Computed values

With DFT-r2SCAN, we obtain for the (102) surface of Ba2Si3O8 (dibarium trisilicate) [P21/c, #14] (terminated by Ba over O and O, from the bulk band edges) an ionization potential (IP) of 4.33 eV.
With r2SCAN+rVV10, we obtain for Ba2RhSn [R3m, #160] an exfoliation energy normalised by in-plane area of 28.4 meV/Å², an exfoliation energy E_exf of 132 meV atom⁻¹, a single-layer electronic density of states at the Fermi energy of 0.71 per eV per atom, a monolayer work function of 2.47 eV and a M_tot (monolayer) of 0.47 μB per formula unit.